[r²SCAN] Fe2Pd4CuPt (space group Cmmm): volume = 14 A^3/atom
[HSE] Mg7S2Se3Te2 (space group R3m): formation enthalpy = -1.3 eV/atom
[PET-OMAD-S (machine-learned potential)] Pb2SSe (space group C2/m): formation enthalpy = -0.5 eV/atom
[LDA] HfSnSe2Te2 (space group P-3m1) (remark: doubtful: it includes the strain energy of another functional's geometry): formation enthalpy = -0.6 eV/atom